Calculated properties

Calculations on a neutral Ga-on-Cd antisite defect in spinel cadmium gallate (Fd-3m, cubic) (28-atom supercell) with PBEsol yield a mean outward relaxation of the nearest neighbours around the defect of -0.201 Å and a maximum atomic displacement in the host lattice of 0.204 Å.

With r2SCAN, we obtain for a neutral Al-on-Rh antisite defect in tetragonal Al2CoRh (P4/mmm, tetragonal) (32-atom supercell) a mean outward relaxation of the nearest neighbours around the defect of 0.016 Å and a maximum atomic displacement in the host lattice of 0.073 Å.

Calculations on the neutral Li vacancy (2-fold site) in hexagonal lithium nitride (Li3N) (P6/mmm, hexagonal) (32-atom simulation cell, +1% equibiaxial strain parallel to (0001)) with PBE yield a mean outward relaxation of the nearest neighbours around the defect of 0.056 Å and a maximum atomic displacement in the host lattice of 0.056 Å.

Calculations on the neutral Si vacancy (8-fold site) in C49 titanium disilicide (Cmcm, orthorhombic) (30-atom supercell) with PBEsol yield a mean outward relaxation of the nearest neighbours around the defect of -0.032 Å and a maximum atomic displacement in the host lattice of 0.122 Å.

With rev-vdW-DF2, we obtain for a neutral W-on-Mo antisite defect in hexagonal MoWSe2Te2 (P-6m2, hexagonal) (24-atom supercell) a mean outward relaxation of the nearest neighbours around the defect of 0.005 Å and a maximum atomic displacement in the host lattice of 0.005 Å.

With PBE+D3(BJ), we obtain for the neutral Ga vacancy (site 2 of 3) in trigonal Ga3InS4 (P3m1, trigonal) (32-atom supercell) a mean outward relaxation of the nearest neighbours around the defect of 0.059 Å and a maximum atomic displacement in the host lattice of 0.999 Å.

With PBEsol, we obtain for the neutral Ge vacancy (next to 1 C) in triclinic Si6Ge3CSn2 (P1, triclinic) (36-atom supercell) (remark: doubtful: the result may have an error that comes from the set-up or the analysis) a mean outward relaxation of the nearest neighbours around the defect of 0.432 Å.

Calculations on the neutral Si vacancy (site 3 of 5) in monoclinic SnSi5 (P21/m, monoclinic) (24-atom supercell) with r2SCAN yield a mean outward relaxation of the nearest neighbours around the defect of -0.535 Å and a maximum atomic displacement in the host lattice of 1.925 Å.

With rev-vdW-DF2, we obtain for the neutral Se vacancy (next to 3 Mo) in trigonal Mo2WS4Se2 (P3m1, trigonal) (36-atom supercell) a mean outward relaxation of the nearest neighbours around the defect of -0.056 Å and a maximum atomic displacement in the host lattice of 0.059 Å.

Calculations on a neutral Zn-on-As antisite defect (4-fold site) in tetragonal Zn4RbAs3 (P4/mmm, tetragonal) (32-atom supercell) with r2SCAN yield a mean outward relaxation of the nearest neighbours around the defect of 0.036 Å and a maximum atomic displacement in the host lattice of 0.151 Å.

With PBEsol, we obtain for a neutral Cu vacancy in CuCr2S4 (I41/amd) (28-atom cell) a mean outward relaxation of the nearest neighbours around the defect of -0.078 Å and a maximum atomic displacement in the host lattice of 0.112 Å.

Calculations on a neutral N vacancy (site 3 of 4) in Sc5AlN6 (P2/m) (24-atom cell) with r2SCAN yield a mean outward relaxation of the nearest neighbours around the defect of 0.062 Å and a maximum atomic displacement in the host lattice of 0.133 Å.